Computed values

transition-state theory on r2SCAN+rVV10 gives the reaction O-[C4H12NSi]* + MoCl5 → O-MoCl4* + [C4H12NSi]Cl at a full inhibitor layer of bis(dimethylamino)dimethylsilane (bound by SiMe2(NMe2)2 + H* → SiC4H12N* + C2H7N; 1.7 per nm²), less one molecule per cell, on amorphous HfO2 with 6.7 OH per nm² (1.19 nm² cell, gas at 10 Pa) (remark: not checked against measurements; its electronic state is in doubt; one patch of a glass that a learned potential made; with estimated vibrations) a log₁₀ of the net reaction rate per surface site (s⁻¹) at 250 °C, side reactions ignored of -1.1, a log₁₀ of the net reaction rate per surface site (s⁻¹) at 400 °C, side reactions ignored of -1.3 and a log₁₀ of the net reaction rate per surface site (s⁻¹) at 550 °C, side reactions ignored of -1.4.
rev-vdW-DF2//r2SCAN+rVV10 gives the reaction C7H18NSi* + H2O → SiMe3(NEt2) + OH* at a full inhibitor layer of (diethylamino)trimethylsilane (bound by SiMe3(NEt2) → SiC7H18N* + ½ H2; 1.9 per nm²) on clean ruthenium (0001) surface (in-plane cell area 1.57 nm²) (remark: r2SCAN+rVV10 missed its lab check on layers' densities and losses; other bonds change too) an overall reaction energy, separated reactants to separated products of 0.53 eV and an energy of desorption of the volatile product of 0.94 eV.